DFT (LDA) predicts that monoclinic AlAsGa5P5 (Cm, monoclinic) (+0.5% biaxial strain in the (001) plane) has a harmonic average of the effective mass of holes over crystal directions of 0.237 m_0, a ΔE vs. the undeformed cell of 0.448 meV/atom and an average in-plane stress (tensile positive) of 0.790 GPa. DFT-PBE gives KScZr2O6 (Pmm2) (remark: doubtful) a harmonic average of the effective mass of holes over crystal directions of 1.987 m_0.